Calculated properties

hydroxylated wurtzite ZnO(0001) surface with 5.6 OH per nm² in bridge sites, surface Zn atom (bonded to 4 O; 1.3 Å below the adsorbate-free surface's top heavy atom; one of 2 alike) beside the adsorbed product of the step O-H* + InCp → O-In* + CpH, coverage = 0.92/nm2 | HSE06 ΔSCF on r2SCAN+rVV10 geometries (remark: its lab check passed, but had no case like this; the slab has an unscreened polarization field; the slab's own field lowers the top's lines by roughly 0.2 eV against the substrate's; its calibration, in a metal, may not carry over; the product may have lower forms) | core-level Zn 2p3/2 binding energy (from the vacuum level of the adsorbate-free surface, calibrated to one measured line) 1024.46 eV